Calculated properties

[r²SCAN+rVV10] t-HfO2(001)/TaON(100) interface: work of separation = 3.26 J/m^2, shortest interatomic distance across the interface = 2.03 angstrom, interface dipole potential = -0.61 eV
[r²SCAN+rVV10 with HSE06 band edges] RbCl(100) covered by TaTe4(100) (remark: this method failed a lab check: a barrier's change between two metals on one substrate): Φ_Bn = 3.94 eV, Φ_Bp = 2.36 eV